crystal  system  method  remark  result
α-cristobalite SiO2(101) with a single-silanol density of 4.9 nm⁻²  reaction O-H* + Al(iBu)3 → O-Al(iBu)2* + isobutane (first ligand exchange), slab area 1.63 nm² per cell  r2SCAN+rVV10  -  ZPVE correction to ΔE‡ referenced to the adsorbed reactants -0.10 eV; zero-point energy of the transition state relative to that of the isolated reactants -0.08 eV; ΔE_ZPE for reactant adsorption before reaction 0.02 eV; zero-point contribution to the reaction energy, with reactants and products each at infinite separation 0.06 eV
In2O3 (bixbyite), (111) surface, no adsorbates  ligand transfer O* + SOBr2 → O-SOBr* + Br*, which hands Br to a top In atom (originally bonded to 5 O), 1.78 nm^2 surface supercell  r2SCAN+rVV10  -  ZPE correction to E_a (from the adsorbed state) -0.02 eV; zero-point correction to the apparent activation barrier, measured from the separated reactants 0.00 eV; zero-point vibrational energy correction to the adsorption energy before reaction 0.02 eV; ΔE_ZPE for the reaction, from isolated reactants to product 0.03 eV
β-phase Si3N4 (0001) surface functionalized with OH at 6.0 groups/nm² and NH at 6.0 groups/nm²  etch step (*N)SiF3 + HF(g) + NH3(g) → *NH + NH3(g) + SiF4(g) (HF breaking the last Si-N back bond, with NH3 as the proton's relay; once the site has reacted with 2 HF), supercell cross-section 1.50 nm²  r2SCAN+rVV10  a proton is already shared or passed in the adsorbed state; the adsorbed state has already changed a bond; the surface is metastable, as it has a lower form  barrier ZPE correction (referenced to the adsorbed initial state) -0.10 eV; ΔE_ZPE (coadsorption of both molecules, before reaction) 0.22 eV
Cl/Ge(001)-(2×1)  reaction AsH3(g) + Cl* → AsH2* + HCl(g) (exchange with a surface group; the two bonds swap partners) at a surface Ge atom, periodic surface cell, 2.56 nm²  r2SCAN+rVV10  the saddle covers only a later part of the step  zero-point vibrational contribution to the activation energy out of the adsorbed precursor state -0.01 eV; ΔZPE of the transition state relative to the separated reactants 0.01 eV
hydroxylated monoclinic HfO2(-111), with 2.3 terminal OH and 2.3 bridging OH per nm²  reaction O-H* + SiH4 → O-SiH3* + H2 (first ligand exchange), 1.31 nm² cell  r2SCAN+rVV10  the saddle may be that of another motion  ZPVE correction to ΔE‡ referenced to the adsorbed reactants -0.02 eV; zero-point energy of the transition state relative to that of the isolated reactants 0.10 eV
clean InAs(111)B-2×2  reaction SiH4(g) → SiH3* + H* (dissociative adsorption) at two atoms of one trimer (bare As and bare As), 1.92 nm² cell  r2SCAN+rVV10  -  zero-point vibrational contribution to the activation energy out of the adsorbed precursor state -0.07 eV; ΔZPE of the transition state relative to the separated reactants -0.04 eV; ΔE_ZPE of adsorption, prior to reaction 0.03 eV
AlN(10-10) with coadsorbed OH (one on each surface Al) and H (one on each surface N)  etch step *Al + *NH + HCl(g) + H2O(g) → *Al-Cl + *NH-H + H2O(g) (HCl splitting its H-Cl bond over Al and NH, with H2O as the proton's relay), supercell cross-section 0.93 nm²  r2SCAN+rVV10  the saddle covers only a later part of the step; the surface is metastable, as it has a lower form  barrier ZPE correction (referenced to the adsorbed initial state) 0.04 eV; ZPE(TS) − ZPE(separated reactants) 0.19 eV
clean 2×1-reconstructed Si(001)  reaction GeH3SiH3(g) → GeH2SiH3* + H* (dissociative adsorption) at neighbouring atoms of two dimers in one row (bare Si and bare Si), slab area 2.36 nm² per cell  r2SCAN+rVV10  -  ZPVE correction to ΔE‡ referenced to the adsorbed reactants -0.05 eV; zero-point energy of the transition state relative to that of the isolated reactants -0.04 eV; ΔE_ZPE for reactant adsorption before reaction 0.01 eV; ZPE contribution to the product energy relative to the separated reactants 0.02 eV
Si2N2O (amorphous, surface groups per nm²: 1.7 NH2, 3.4 OH, 3.4 NH)  etch step (*O)SiF3 + HF(g) + HF(g) → *OH + HF(g) + SiF4(g) (HF breaking the last Si-O back bond, with a second HF as the proton's relay; once the site has reacted with 2 HF; the site also has a dative bond to *NH2), Si with initial-state bonds to F at 1.64, 1.64 and 1.67 Å, to N at 1.75 Å and to O at 1.77 Å, 1.77 Å bond cleaving, in a 1.18 nm² cell  r2SCAN+rVV10  a proton is already shared or passed in the adsorbed state; one patch of a glass that a learned potential made; one site of one small amorphous model; other bonds change too; the reference surface relaxed to a lower form; the relay never takes the proton; the surface is metastable, as it has a lower form  barrier ZPE correction (referenced to the adsorbed initial state) -0.08 eV